First-principles data

GGA-PBE run on Mn3Pd3SiGe2 (P-62m) (remark: doubtful: it includes the strain energy of another functional's geometry) finished: E_mix (ref. MnPdGe and MnPdSi, both P-62m) = -11.84 meV atom⁻¹